{"compound": "gallium at the coincidence-lattice interface of copper (111) with the nitrogen-terminated (111) face of TiN", "system": "preferred site, area per solute 0.66 nm², surface cell ratio 4:3, relative rotation 30°, residual TiN strain -2.4% / -2.4%", "method": "DFT-r2SCAN", "remark": "an idealized interface, with no sites tried inside the TiN", "distance from the Ga solute to the nearest Cu atom [angstrom]": 2.45, "atoms-in-molecules (AIM) charge of the Ga solute atom [e]": 0.29, "Voronoi atomic volume of segregated Ga [Å³]": 11.6}